Compound	Case	Method	Remark	Result
elementary step SiHN(C(CH3)(NCH(CH3)2))(CH(CH3)2)* → SiH* + iPr-AMD* over Cu(111)	iPr-amd: N,N'-diisopropylacetamidinate	rev-vdW-DF2	this method missed its lab check	activation barrier relative to the adsorbed reactant 0.56 eV
the reaction SiF3CH3* → SiF2CH3* + F* on Ir(111)	-	RPBE//rev-vdW-DF2	the reactant is unbound in this method, so this means little	activation barrier relative to the adsorbed reactant 1.51 eV
dissociation of adsorbed CHCHCHCHCH into adsorbed CHCHCHCHC and H on W(110)	-	RPBE//rev-vdW-DF2	-	activation barrier relative to the adsorbed reactant 0.33 eV
H atom transfer from adsorbed SiH2F2 to the Si-terminated C54-TiSi2(111) surface, leaving SiHF2*	-	optB88-vdW//rev-vdW-DF2	the same calculation in rev-vdW-DF2 missed its lab check; the path may rise further; only an estimate, as no saddle converged	activation barrier relative to the adsorbed reactant 0.03 eV; transition-state energy referenced to the vapor-phase reactant -0.30 eV
cyclo[CH(SiH)CHCHCHCH]* -> (Cp)* + SiH* on Si-terminated TaSi2(10-12)	-	optB88-vdW//rev-vdW-DF2	the same calculation in rev-vdW-DF2 missed its lab check	activation barrier relative to the adsorbed reactant 0.62 eV
loss of the CH3C(O)CHC(CH2)O ligand from adsorbed Rh(CH3C(O)CHC(CH2)O)(CO)2, giving Rh(CO)2* + CH3C(O)CHC(CH2)O*, on Rh(211)	-	r2SCAN+rVV10//rev-vdW-DF2	the same calculation in rev-vdW-DF2 missed its lab check; an earlier saddle may be higher; the slab's lower magnetic state isn't used	activation barrier relative to the adsorbed reactant 0.65 eV
dissociation of adsorbed CH2OH into adsorbed HCHO and H on Mo(321)	-	rev-vdW-DF2	this method missed its lab check	activation barrier relative to the adsorbed reactant 0.54 eV
surface reaction Al(N(CH3)2)3Cl(ads) → Al(N(CH3)2)3(ads) + Cl(ads) on aluminum-terminated γ-TiAl(110)	-	rev-vdW-DF2	this method missed its lab check	activation barrier relative to the adsorbed reactant 0.96 eV
the reaction AlClF* → AlCl* + F* on Al-terminated Al3Ta(110)	-	optB88-vdW//rev-vdW-DF2	the same calculation in rev-vdW-DF2 missed its lab check	activation barrier relative to the adsorbed reactant 0.67 eV
SiF2_ads → SiF_ads + F_ads on silicon-terminated tetragonal WSi2(112)	-	rev-vdW-DF2	this method missed its lab check; the surface itself rearranges	activation barrier relative to the adsorbed reactant 0.70 eV; transition-state energy referenced to the vapor-phase reactant -1.15 eV
SiH2Br* → SiHBr* + H* on the Mo/Si-terminated (110) surface of tetragonal MoSi2	-	RPBE//rev-vdW-DF2	a lower path, on which other bonds change too, may exist; further bonds break past the saddle	activation barrier relative to the adsorbed reactant 0.61 eV
dissociation of adsorbed PO into adsorbed O and P on Si-terminated NbSi2(10-12)	-	rev-vdW-DF2	this method missed its lab check	activation barrier relative to the adsorbed reactant 0.15 eV
elementary step Rh(CH2CHCH2)(CH2CHCH)* → Rh(CH2CHCH2)* + CH2CHCH* on Si-terminated RhSi(011) in the MnP structure (b < a < c setting)	-	r2SCAN+rVV10//rev-vdW-DF2	the same calculation in rev-vdW-DF2 missed its lab check; the saddle has no imaginary mode on a rigid slab; the barrier may be too low, as DFT didn't follow the whole path	activation barrier relative to the adsorbed reactant 0.56 eV
reaction Ru(cymene)(tmm)* → Ru(cyclo[C(CH(CH3)2)CHCHC(CH2)CHCH])(tmm)* + H* on Ru(0001)	cymene: p-cymene, tmm: trimethylenemethane	rev-vdW-DF2	this method missed its lab check	activation barrier relative to the adsorbed reactant 0.33 eV; transition-state energy referenced to the vapor-phase reactant -1.46 eV
the reaction AlHCl* → AlCl* + H* on Al/Co-terminated CoAl(110)	-	optB88-vdW//rev-vdW-DF2	the same calculation in rev-vdW-DF2 missed its lab check	activation barrier relative to the adsorbed reactant 0.02 eV
reaction Ni(Me-amd)2* → Ni(Me-amd)* + Me-amd* on Si-terminated NiSi2(111)	Me-amd: N,N'-dimethylacetamidinate	RPBE//rev-vdW-DF2	-	activation barrier relative to the adsorbed reactant 0.47 eV; transition-state energy referenced to the vapor-phase reactant -1.39 eV
the reaction Al(acac)(CH3)* → Al(CH3)* + acac* on Al/Sc-terminated Al3Sc(111)	acac: acetylacetonate	RPBE//rev-vdW-DF2	DFT didn't follow the whole path	activation barrier relative to the adsorbed reactant 0.54 eV
COOH* → CO* + OH* on Al-terminated θ-CuAl2(001)	-	optB88-vdW//rev-vdW-DF2	the same calculation in rev-vdW-DF2 missed its lab check	activation barrier relative to the adsorbed reactant 0.35 eV
reaction Mo((CH3)3CN)(N(CH3)2)* → Mo((CH3)3CN)* + N(CH3)2* on Si-terminated Mo5Si3(110)	-	RPBE//rev-vdW-DF2	a ligand is bound by another atom than usual; the barrier may be too low, as DFT didn't follow the whole path	activation barrier relative to the adsorbed reactant 0.54 eV
*CH2NH → *CHNH + *H on RuAl(100) (Al-terminated)	-	r2SCAN+rVV10//rev-vdW-DF2	the same calculation in rev-vdW-DF2 missed its lab check	activation barrier relative to the adsorbed reactant 0.68 eV; transition-state energy referenced to the vapor-phase reactant -1.01 eV
HCO(ads) → CO(ads) + H(ads) on NiSi(111) with mixed Ni/Si termination	-	optB88-vdW//rev-vdW-DF2	the same calculation in rev-vdW-DF2 missed its lab check; a much lower path may exist	activation barrier relative to the adsorbed reactant 1.51 eV
the reaction AlH(CH3)* → AlH* + CH3* on Al-terminated Al3Ti(110)	-	RPBE//rev-vdW-DF2	the saddle is mainly another motion than the bond's breaking	activation barrier relative to the adsorbed reactant 0.61 eV
surface dissociation of adsorbed O2 to 2 adsorbed O atoms on the silicon-terminated (110) facet of Mo3Si	-	r2SCAN+rVV10//rev-vdW-DF2	the same calculation in rev-vdW-DF2 missed its lab check; it probably has a faster way to split	activation barrier relative to the adsorbed reactant 0.06 eV; transition-state energy referenced to the vapor-phase reactant -2.28 eV
fragmentation CH3CH(a) → CH3(a) + CH(a) on (210)-oriented HfSi with silicon termination (axis convention b < c < a)	-	r2SCAN+rVV10//rev-vdW-DF2	the same calculation in rev-vdW-DF2 missed its lab check	activation barrier relative to the adsorbed reactant 1.64 eV